{"compound": "MnO₃H₃", "space_group": "Cc", "method": "r2SCAN+U+rVV10", "lead of parallel spins over the best other order [meV per magnetic atom]": 8}
{"compound": "Cr₂CsNS₂", "space_group": "Pmm2", "method": "PBE", "lead of parallel spins over the best other order [meV per magnetic atom]": -125}
{"compound": "CoRbO₂", "space_group": "I4̄2d", "method": "r2SCAN+rVV10", "lead of parallel spins over the best other order [meV per magnetic atom]": -302}
{"compound": "Cu2O3", "space_group": "R-3c", "method": "r2SCAN", "lead of parallel spins over the best other order [meV per magnetic atom]": -133}
{"compound": "Co₂UP₂", "space_group": "I4/mmm", "method": "r2SCAN", "lead of parallel spins over the best other order [meV per magnetic atom]": -28}
{"compound": "Ni₉O₁₀", "space_group": "C2/m", "method": "r2SCAN+U", "lead of parallel spins over the best other order [meV per magnetic atom]": -69.1}
{"compound": "CuSrBa₃O₅", "space_group": "Pmmn", "method": "r2SCAN", "lead of parallel spins over the best other order [meV per magnetic atom]": -56}
{"compound": "Ni₇O₈", "space_group": "Fm3̄m", "method": "r2SCAN+U", "lead of parallel spins over the best other order [meV per magnetic atom]": -106.6}
{"compound": "FeMnLa₂O₆", "space_group": "P2₁/c", "method": "r2SCAN+U", "lead of parallel spins over the best other order [meV per magnetic atom]": -84}
{"compound": "TcMnI₃Br₃", "space_group": "P1", "method": "r2SCAN+U", "lead of parallel spins over the best other order [meV per magnetic atom]": -14}
{"compound": "Co2FeInSe4", "space_group": "I212121", "method": "r2SCAN", "lead of parallel spins over the best other order [meV per magnetic atom]": -78}
{"compound": "MnO₂H", "space_group": "Pmn2₁", "method": "r2SCAN+rVV10", "lead of parallel spins over the best other order [meV per magnetic atom]": -66}
{"compound": "Fe2O2(OH)Cl", "space_group": "Pmn21", "method": "r2SCAN+U+rVV10", "lead of parallel spins over the best other order [meV per magnetic atom]": -208}
{"compound": "Cu(OH)F", "space_group": "P21", "method": "r2SCAN+rVV10", "lead of parallel spins over the best other order [meV per magnetic atom]": -38}
{"compound": "MnCuCl₄", "space_group": "P2₁/c", "method": "r2SCAN+rVV10", "lead of parallel spins over the best other order [meV per magnetic atom]": -57}
{"compound": "Mn₃Tl₄Se₅", "space_group": "Cm", "method": "r2SCAN+rVV10", "lead of parallel spins over the best other order [meV per magnetic atom]": -211}